1. LiVF3 (space group #148), +1% biaxial strain in the (0001) plane: DFT-PBEsol atomic volume 10.3 A^3/atom
2. TaRhCo2 (space group #123): PET-OMat-S (machine-learned potential) atomic volume 13.0 A^3/atom